{"formula": "Ti3V3C4", "sg": "#156", "xc": "r2SCAN", "formation energy [eV/atom]": -0.65}
{"formula": "RuIrCu3Al5", "sg": "#8", "xc": "BEEF-vdW", "remark": "doubtful: it includes the strain energy of another functional's geometry", "formation energy [eV/atom]": -0.40}
{"formula": "LaAu3As2", "sg": "#12", "xc": "r2SCAN", "remark": "doubtful: it includes the strain energy of another functional's geometry", "formation energy [eV/atom]": -0.56}
{"formula": "ordered PbCdS0.5Se1.5", "sg": "#156", "xc": "r2SCAN", "formation energy [eV/atom]": -0.58}
{"formula": "TiNi4Al5", "sg": "#123", "xc": "PBEsol", "formation energy [eV/atom]": -0.63}
{"formula": "TiMnAu6", "sg": "C2/m", "xc": "r2SCAN+rVV10", "remark": "doubtful: it includes the strain energy of another functional's geometry", "formation energy [eV/atom]": -0.28}
{"formula": "YBiS", "sg": "#129", "xc": "PBEsol", "formation energy [eV/atom]": -1.31}
{"formula": "Mg2AsBiO6", "sg": "#146", "xc": "MACE-MPA-0 (machine-learned potential)", "formation energy [eV/atom]": -1.94}
{"formula": "HfMnIr2Co2Ga2", "sg": "#115", "xc": "LDA", "formation energy [eV/atom]": -0.45}
{"formula": "TlIrCrO6", "sg": "#149", "xc": "SOGGA", "remark": "doubtful", "formation energy [eV/atom]": -1.09}
{"formula": "Y4AlSiNO8", "sg": "#14", "xc": "MACE-MPA-0 (machine-learned potential)", "formation energy [eV/atom]": -3.30}
{"formula": "KNa2P", "sg": "Pmmn", "xc": "r2SCAN", "formation energy [eV/atom]": -0.41}
{"formula": "Ca2ScVO6", "sg": "#123", "xc": "PBEsol", "formation energy [eV/atom]": -2.91}
{"formula": "Fe4Ir2GaSn", "sg": "P-4m2", "xc": "vdW-DF-cx", "remark": "doubtful: it includes the strain energy of another functional's geometry", "formation energy [eV/atom]": -0.05}
{"formula": "Y2Co2In", "sg": "#127", "xc": "PBEsol", "formation energy [eV/atom]": -0.29}
{"formula": "Ba2La2O5", "sg": "#14", "xc": "LDA", "remark": "doubtful: it includes the strain energy of another functional's geometry", "formation energy [eV/atom]": -3.30}
{"formula": "PbMgSSe", "sg": "#10", "xc": "HSE06", "remark": "doubtful: it includes the strain energy of another functional's geometry", "formation energy [eV/atom]": -0.86}
{"formula": "Ag8In2Sb", "sg": "C2/m", "xc": "SevenNet-0 (machine-learned potential)", "formation energy [eV/atom]": 0.03}
{"formula": "TiNbS", "sg": "#129", "xc": "LDA", "remark": "doubtful: it includes the strain energy of another functional's geometry", "formation energy [eV/atom]": -1.10}
{"formula": "Ba6MgZn2In3", "sg": "#71", "xc": "optB88-vdW", "remark": "doubtful: it includes the strain energy of another functional's geometry", "formation energy [eV/atom]": -0.39}
{"formula": "Fe2Pt5Zn", "sg": "#139", "case": "ferromagnetic configuration", "xc": "r2SCAN", "formation energy [eV/atom]": -0.37}
{"formula": "KAu2PO4", "sg": "#121", "xc": "revTPSS", "remark": "doubtful: it includes the strain energy of another functional's geometry", "formation energy [eV/atom]": -1.04}
{"formula": "BaAu", "sg": "#62", "xc": "BEEF-vdW", "formation energy [eV/atom]": -0.80}
{"formula": "Sn3Pb3C4Ge2", "sg": "#25", "xc": "PBEsol", "formation energy [eV/atom]": 0.95}
{"formula": "Ta2W2Co", "sg": "I4/mmm", "xc": "optB88-vdW", "remark": "not the ground state; doubtful: it includes the strain energy of another functional's geometry", "formation energy [eV/atom]": -0.07}
{"formula": "TiBi2ScO6", "sg": "R3", "xc": "PBEsol", "formation energy [eV/atom]": -2.25}
{"formula": "CoPtNi4", "sg": "#6", "xc": "PBEsol", "formation energy [eV/atom]": -0.01}
{"formula": "LaHgPb", "sg": "#186", "xc": "OFR2", "formation energy [eV/atom]": -0.54}
{"formula": "LaAg2Al2", "sg": "I4/mmm", "xc": "PBEsol", "formation energy [eV/atom]": -0.37}
{"formula": "Ca2Sc3GaB4O14", "sg": "R3", "xc": "SevenNet-0 (machine-learned potential)", "formation energy [eV/atom]": -2.87}
{"formula": "NiIn2SnO6", "sg": "#146", "xc": "HSE06", "formation energy [eV/atom]": -1.58}
{"formula": "La4SiSbS2", "sg": "#74", "xc": "SevenNet-0 (machine-learned potential)", "formation energy [eV/atom]": -1.55}